NiAs-type AuSn, under 4 GPa pressure / PBEsol / resistivity times mean free path, ρλ (in the basal plane): 10.11 10⁻¹⁶ Ω m² / resistivity times mean free path, ρλ (along c): 11.66 10⁻¹⁶ Ω m²
Hf2TiC3 (space group I4/mmm) / PBE / resistivity times mean free path, ρλ (in the basal plane): 29.89 10⁻¹⁶ Ω m² / resistivity times mean free path, ρλ (along c): 28.70 10⁻¹⁶ Ω m² / Poisson's ratio (Hill average): 0.203 / longitudinal speed of sound in a polycrystal: 6.785 km/s / transverse speed of sound in a polycrystal: 4.143 km/s / elastic Debye temperature: 597.4 K
NbVC2 (space group R3m) / PBEsol / resistivity times mean free path, ρλ (in the basal plane): 9.977 10⁻¹⁶ Ω m² / resistivity times mean free path, ρλ (along c): 13.39 10⁻¹⁶ Ω m²
VNbCN (space group R3m) / PBEsol / resistivity times mean free path, ρλ (in the basal plane): 7.752 10⁻¹⁶ Ω m² / resistivity times mean free path, ρλ (along c): 14.69 10⁻¹⁶ Ω m²
AgGa2 (space group R-3m) / PBE / resistivity times mean free path, ρλ (in the basal plane): 7.789 10⁻¹⁶ Ω m² / resistivity times mean free path, ρλ (along c): 9.826 10⁻¹⁶ Ω m²
AlCu (space group R-3m) / PBE / resistivity times mean free path, ρλ (in the basal plane): 6.748 10⁻¹⁶ Ω m² / resistivity times mean free path, ρλ (along c): 9.809 10⁻¹⁶ Ω m²
Ti2N (space group P-3m1) / PBEsol / resistivity times mean free path, ρλ (in the basal plane): 8.178 10⁻¹⁶ Ω m² / resistivity times mean free path, ρλ (along c): 6.892 10⁻¹⁶ Ω m²
TaRuRhAl (space group P4mm), with the lattice vectors of TaRuCoAl / PBEsol / resistivity times mean free path, ρλ (in the basal plane): 6.692 10⁻¹⁶ Ω m² / resistivity times mean free path, ρλ (along c): 48.88 10⁻¹⁶ Ω m²
MoRhIr2 (space group P3m1), with the lattice vectors of MoRhCo2 / PBEsol / resistivity times mean free path, ρλ (in the basal plane): 5.489 10⁻¹⁶ Ω m² / resistivity times mean free path, ρλ (along c): 7.918 10⁻¹⁶ Ω m²
3R-TaS2 (space group R3m) / optB88-vdW / resistivity times mean free path, ρλ (in the basal plane): 10.97 10⁻¹⁶ Ω m² / resistivity times mean free path, ρλ (along c): 365.1 10⁻¹⁶ Ω m²
hcp Ag / PBE / resistivity times mean free path, ρλ (in the basal plane): 8.419 10⁻¹⁶ Ω m² / resistivity times mean free path, ρλ (along c): 9.060 10⁻¹⁶ Ω m²
IrCuAl2 (space group P3m1) / PBEsol / resistivity times mean free path, ρλ (in the basal plane): 8.938 10⁻¹⁶ Ω m² / resistivity times mean free path, ρλ (along c): 9.106 10⁻¹⁶ Ω m²
RuIrCuPt (space group P4mm) / PBEsol / resistivity times mean free path, ρλ (in the basal plane): 6.757 10⁻¹⁶ Ω m² / resistivity times mean free path, ρλ (along c): 11.95 10⁻¹⁶ Ω m²
ZrVC2 (space group P4/mmm) / PBE / resistivity times mean free path, ρλ (in the basal plane): 12.75 10⁻¹⁶ Ω m² / resistivity times mean free path, ρλ (along c): 7.766 10⁻¹⁶ Ω m²
WC-type MoP, under 4.5 GPa pressure / WC / resistivity times mean free path, ρλ (in the basal plane): 12.36 10⁻¹⁶ Ω m² / resistivity times mean free path, ρλ (along c): 8.887 10⁻¹⁶ Ω m²
InAuNiSn (space group P3m1) / PBE / resistivity times mean free path, ρλ (in the basal plane): 7.888 10⁻¹⁶ Ω m² / resistivity times mean free path, ρλ (along c): 15.22 10⁻¹⁶ Ω m²